a free film of body-centred tetragonal (P42/mnm) GaN, bare, from bulk and surface energies alone
functional: LDA on r²SCAN+rVV10 geometries
remark: the same calculation in r2SCAN+rVV10 missed its lab check; rough under about 2 nm
thickness below which it is more stable than the wurtzite (P63mc) phase (at that phase's density): 1.3 nm